Computed values

| compound | system | theory | remark | segregation energy from a substitutional site in bulk Cu (negative if bound) [eV] |
|---|---|---|---|---|
| Se segregated at the Σ5 (310)[001] symmetric tilt grain boundary in fcc Cu | substitutional at the most compressed Cu site, one solute per 0.81 nm² | r²SCAN | this method missed its lab check | -0.77 |